MACE-MPA-0 (machine-learned potential) predicts that SnGe2SiO8 (Imm2, orthorhombic) (+3% biaxial strain in the (100) plane, other dimensions held) has a strain energy per atom of 29.19 meV/atom and a half-trace of the in-plane stress tensor (compression negative) of 14.47 GPa.

PBE+D3(BJ) gives ZnMgO2 (P3m1, trigonal) (-3% uniaxial strain along [0001]) a strain energy per atom of 3.437 meV/atom and a stress along the uniaxial loading direction (positive for tension) of -2.599 GPa.